Calculated properties

According to r2SCAN, MnFe5Co6 [Immm] has a mass per unit volume of 8.27 g/cm3, a ΔE vs. competing phases of -5 meV/atom, a cohesion energy of 4.81 eV/atom and a DOS at the Fermi level of 0.18 per eV per atom. At the r2SCAN+U level, C2/c clinoferrosilite (FeSiO3) shows a mass per unit volume of 3.93 g/cm3 and a ΔE vs. competing phases of 3 meV/atom. Experimentally, FeSiO3 (ferrosilite, orthorhombic, Pbca) has a density of 3.96 g/cm³.